Simulation summary

crystal; symmetry; system; functional; remark; substitutional energy [eV]
Ge2Si5; Imm2; C substituting for Ge (site 4 of 4), 1 in 8; DFT-PBEsol; -; 1.2
Al3BN4; Cmc21, orthorhombic; Si(B) defect, substituted fraction x = 1/8; DFT-PBEsol; doubtful: it includes the strain energy of another functional's geometry; 0.8
SiCO4; C2221, orthorhombic; Al(Si) defect, substituted fraction x = 1/4; MACE-MPA-0 (machine-learned potential); -; 0.9
NbP; I41md, tetragonal; W(Nb) defect, substituted fraction x = 1/18; optB88-vdW; doubtful: it includes the strain energy of another functional's geometry; 1.1
Mg3Zn2O5; R-3m; Al substituting for Zn, 1 in 8; MACE-MPA-0 (machine-learned potential); -; -1.9
ordered Mg0.25Cd0.25Zn0.5O; Pm, monoclinic; In(Cd) defect (site 1 of 2), substituted fraction x = 1/4; DFT-PBE; doubtful: it includes the strain energy of another functional's geometry; -0.4
ordered Mg0.5Zn0.5O; Cm, monoclinic; Sn(Zn) defect (site 2 of 3), substituted fraction x = 1/6; DFT-PBE; doubtful: it includes the strain energy of another functional's geometry; 1.7
SiC; I-4m2, tetragonal; B(Si) defect, (001)-oriented, in-plane biaxial strain of -1.2%, 1 of 16 sites doped; DFT (LDA); doubtful: it includes the strain energy of another functional's geometry; 2.4
YScTa2O8; P2, monoclinic; Zr(Sc) defect, substituted fraction x = 1/4; DFT (r2SCAN); -; 1.9
ordered Ge0.75Si0.25; P2/m, monoclinic; In(Ge) defect (next to 3 Ge and 1 Si), substituted fraction x = 1/24; DFT-PBE; -; 0.8
HfTaNbC3; P-3m1, trigonal; Zr(Hf) defect, substituted fraction x = 1/6; SCAN; doubtful: it includes the strain energy of another functional's geometry; 0.2
NbSnS2; P63/mmc, hexagonal; N(S) defect, substituted fraction x = 1/16; MACE-MPA-0 (machine-learned potential); -; 1.6